DFT results

When O vacancy in the vicinity of the a-Al2O3/a-HfO2 interface (d = 1.7 Å from interface 2 into a-HfO2, first shell 1 Al / 2 Hf) is calculated with r2SCAN (remark: one site in one model; a metastable level in HSE06; the glass itself may hold the carrier; includes a wider rearrangement of the stack; the carrier is trapped on other atoms nearby; not converged with the cell's size; the same calculation in HSE06 missed its lab check), the transition level above valence band of amorphous HfO2 (+1/-1) is 4.09 eV.